Simulation summary

PtGa2V2Te7 [P6_3/mmc] / HSE06 / computed minimum direct energy gap 0.78 eV
RbSn3Sb3 [Cmc2_1] / r2SCAN's bands fitted to HSE06's (with spin-orbit coupling) / SOC-included HSE06 gap of the input bands 0.94 eV
CaHf2O2N2 [R-3m] / rev-vdW-DF2 / decomposition energy (negative if stable) 46 meV/atom
SrHf(BO3)2 [R-3] / r²SCAN / crystal density 5.25 g/cm³ / decomposition energy (negative if stable) -14 meV/atom / crystal binding energy relative to isolated atoms 6.96 eV atom⁻¹
Ti2WZn [Fm-3m] / r²SCAN / E_form -0.08 eV atom⁻¹
chalcopyrite BeSiN2 [I-42d], carriers: holes / a model fitted to full electron-phonon transport (PBEsol, on bands fitted to HSE06's, with spin-orbit coupling) / peak directionally averaged thermoelectric power factor for holes, predicted by a model fit to full matrix elements 100 μW/(cm K²)
Fe2Al2SiB6 [Cmmm], (001) surface / PBEsol / surface energy per unit area 1.77 J/m2
GeS2 [P4_2/nmc], start: r²SCAN / G0W0 from r2SCAN / minimum direct gap from r²SCAN-based G₀W₀ 2.92 eV / difference between the direct and fundamental band gaps (G0W0 from r2SCAN) 0.18 eV
Zr3GeN [Cmcm] / r²SCAN / crystal density 7.09 g/cm³ / decomposition energy (negative if stable) -38 meV/atom / crystal binding energy relative to isolated atoms 6.45 eV atom⁻¹ / electronic density of states at the Fermi level N(EF) 0.44 per eV per atom
SrZn2N2 [P-3m1] / r²SCAN / crystal density 6.10 g/cm³ / decomposition energy (negative if stable) -5 meV/atom / crystal binding energy relative to isolated atoms 3.29 eV atom⁻¹
Li2PtGe2 [R-3m] / PBEsol / net spin moment 0.00 μB per atom
ordered Mg0.8Zn0.2S [R3m], temperature: 300, grain: 20 / Boltzmann equation in r2SCAN / lattice thermal conductivity (κxx + κyy + κzz)/3 at 300 K (r2SCAN, BTE) 16.30 W m-1 K-1 / r2SCAN BTE phonon thermal conductivity κph in the direction of poorest heat conduction at 300 K 9.87 W m-1 K-1 / max/min LTC anisotropy at 300 K (DFT-r2SCAN + BTE) 1.98 / average relative linewidth ⟨Γ/ω⟩ at 300 K from the r2SCAN phonon Boltzmann equation 0.91 % / ratio of coherence conductivity κc to total lattice thermal conductivity κL at 300 K (BTE with the r2SCAN functional) 1.06 % / direction-averaged κL (r2SCAN, 300 K, 20 nm grains) 5 W m-1 K-1
Zr4CN3 [P-3m1], (01-12) surface / r²SCAN / work function 3.63 eV
LiAsTe2 [R-3] / r²SCAN / E_form -0.41 eV atom⁻¹
RbAg3Au2 [P6/mmm], pair: Ag Au / a learned potential / minimum ΔE_swap for one atom pair (MLIP energies and geometries, no DFT relaxation) -0.01 eV / MLIP energy of the most stable alternative ordering relative to the crystal (smallest cells, or any cell if clearly below the crystal, relaxed with the MLIP but not DFT) -7 meV/atom
FeCrO2(OH)2 [R3m] / r2SCAN+rVV10 / computed energy band gap 1.19 eV